* PdPt2Ni8 in C2/m, monoclinic: DFT-PBEsol energy of formation 0.0 eV per atom
* Ca3PClBr2 in P4/mmm, tetragonal: HLE16 hole mass (harmonic mean over directions) 0.620 m_e